With r2SCAN, we obtain for the (331) surface of ScIr6Sn in Fm-3m a surface energy of 2.16 J/m2.
Calculations on monoclinic MnScThO$_5$ in Pc, no. 7 with r2SCAN+U (remark: the magnetic order is undecided) yield a net magnetic moment of 0.00 μB/atom.
With r2SCAN+rVV10, we obtain for the pyrochlore Bi$_2$Tc$_2$O$_7$ (1 1 0) surface a surface energy of 1.29 J/m2.
With r2SCAN+rVV10, we obtain for triclinic InAlSnO$_5$ in P-1, no. 2 a formation energy of -2.30 eV/atom.
With HSE06, we obtain for orthorhombic KFe$_2$S$_3$ in Cmcm, no. 63 a calculated band gap of 2.35 eV.
Calculations on LiMnSe2 in Pbcn with r2SCAN yield a volume of 18.4 Å³/atom.
Calculations on monoclinic SmScRu$_2$Si$_2$ in P2$_1$/m, no. 11 with a learned potential, on a structure that the potential relaxed and DFT didn't yield a volume by a learned potential, on a structure that it relaxed and DFT didn't of 16.93 Å³ per atom, a formation energy by a learned potential, on a structure that it relaxed and DFT didn't of -0.805 eV per atom and an energy above rivals by a learned potential, on a structure that it relaxed and DFT didn't of 64 meV per atom.
With r2SCAN, we obtain for triclinic BaGa$_2$MoS$_6$ in P1, no. 1 a density of 3.57 g/cm³, an energy above competing phases of 66 meV/atom and a cohesive energy of 4.32 eV/atom.
With r2SCAN+rVV10, we obtain for the monoclinic ZnGeSb$_2$ (0 0 1) surface in P2$_1$/c, no. 14 a work function of 4.65 eV.
Calculations on trigonal Sr$_3$LaSc$_3$O$_9$ in P321, no. 150 with a learned potential, on a structure that the potential relaxed and DFT didn't yield a volume by a learned potential, on a structure that it relaxed and DFT didn't of 14.28 Å³ per atom, a formation energy by a learned potential, on a structure that it relaxed and DFT didn't of -3.550 eV per atom and an energy above rivals by a learned potential, on a structure that it relaxed and DFT didn't of 95 meV per atom.
Calculations on ZnIn2GeN4 in Pmn21 with r2SCAN yield a formation energy of -0.20 eV/atom.
Calculations on YNiRuIrPdZn in P3m1 with r2SCAN (remark: the magnetic order is undecided) yield a largest atomic moment of 0.77 μB, a magnetisation of 0.01 T, a size of the spin polarisation at Fermi level of 0.00 % and a lead of parallel spins over the best other order of 0.0 meV per magnetic atom.
With r2SCAN+rVV10, we obtain for monoclinic CdAl$_3$Sb$_5$ in P2$_1$, no. 4 a volume of 31.2 Å³/atom.
Calculations on VS in Pnma with LDA yield a repulsion by spin fluctuations μₛ of 0.67.
With r2SCAN, we obtain for the hexagonal LiCrS$_2$ (10-12) surface in P6$_3$mc, no. 186 a surface energy of 0.80 J/m2.
With r2SCAN+rVV10, we obtain for CuNiFeKrS4 in P1 (remark: the magnetic order is undecided) a largest atomic moment of 1.76 μB, a magnetisation of 0.04 T, a size of the spin polarisation at Fermi level of 59 % and a lead of parallel spins over the best other order of -1 meV per magnetic atom.
Calculations on Lu3Sc5Ni8 in Pm-3m with r2SCAN yield a density of 7.75 g/cm³, an energy above competing phases of 23 meV/atom, a cohesive energy of 4.83 eV/atom and a states at Fermi level of 0.64 per eV per atom.
Calculations on orthorhombic SrScCoRuAg in Pmc2$_1$, no. 26 with r2SCAN yield a volume of 20.8 Å³/atom.
With r2SCAN+rVV10, we obtain for monoclinic ScSb$_3$Te$_6$ in P2$_1$/m, no. 11 a formation energy of -0.45 eV/atom.
Calculations on monoclinic CuHfTaTe$_5$ in P2$_1$/m, no. 11 with r2SCAN+rVV10 yield a density of 7.65 g/cm³, an energy above competing phases of 37 meV/atom, a cohesive energy of 4.50 eV/atom and a states at Fermi level of 0.06 per eV per atom.
With r2SCAN+rVV10, we obtain for orthorhombic Rb$_2$PdCr$_2$Te$_2$Se$_2$ in Fmm2, no. 42 a net magnetic moment of 0.00 μB/atom.
With r2SCAN, we obtain for monoclinic Fe$_3$B$_5$ in P2$_1$/m, no. 11 (remark: the magnetic order is undecided) a net magnetic moment of 0.50 μB/atom.
With r2SCAN, we obtain for Sc2MnB2 in P4/mbm a shear modulus of 106.5 GPa and a Young's modulus of 245 GPa.
With r2SCAN+rVV10, we obtain for monoclinic LaSbTe$_3$ in P2$_1$/m, no. 11 a net magnetic moment of 0.00 μB/atom.
Calculations on orthorhombic GaMo$_3$N$_5$ in Cmcm, no. 63 with r2SCAN yield a volume of 10.4 Å³/atom.
With r2SCAN+U, we obtain for Li2Ni2(SO4)3 in Pbcn a lead of the best altermagnetic order over the best other of 0.4 meV per magnetic atom, a mean altermagnetic splitting of 0.006 eV and a largest altermagnetic splitting of 0.05 eV.
Calculations on rhombohedral ZnNiO$_2$ in R-3m, no. 166 with r2SCAN+U yield a gain of a spin spiral over the lowest collinear order of 0.5 meV per magnetic atom, a twist of the spin spiral of 177 ° per nm, a period of the spin spiral of 20 Å and an angle from collinear of the spiral's nearest spins that turn of 53 °.
With r2SCAN, we obtain for orthorhombic CoPd in Cmcm, no. 63 a density of 10.46 g/cm³, an energy above competing phases of 50 meV/atom, a cohesive energy of 4.38 eV/atom and a states at Fermi level of 0.59 per eV per atom.
Calculations on tetragonal CrMn$_2$Pd in P4/mmm, no. 123 with r2SCAN yield a formation energy of -0.24 eV/atom.
With the RPA on two polymorphs, we obtain for Rh2O3(II)-type aluminum oxide a correction by the RPA to the energy above the start of 0.0 meV per atom and an energy above the start by the RPA of 0.0 meV per atom.
With r2SCAN, we obtain for GaSi2 in C2/c a volume of 20.2 Å³/atom.
Calculations on RuO3 in Pnma with r2SCAN+rVV10 yield a net magnetic moment of 0.00 μB/atom.